Ge7C (Pm); HSE06; K0 85 GPa